Computed values

Task: estimate the AM05 result for Mg3HgTe4 (P-43m) (-1.5% uniaxial strain along [001]) (remark: without LO-TO splitting).
Answer: top zone-centre optical mode 278 cm⁻¹

Q: What does PBEsol give for hcp Ru (P63/mmc) (-1.5% uniaxial strain along [11-20]) (remark: doubtful)?
A: The E_strain is 5.186 meV atom⁻¹.

Q: What does PET-MAD-S 1.6 (machine-learned potential) give for Ir5LiAl4 (P4/mmm) (remark: without LO-TO splitting)?
A: The top zone-centre optical mode is 525 cm⁻¹.

Q: What does r2SCAN give for La2YO3 (P-3m1, No. 164) (-1.2% (0001) biaxial strain)?
A: The computed bandgap energy is 0.00 eV.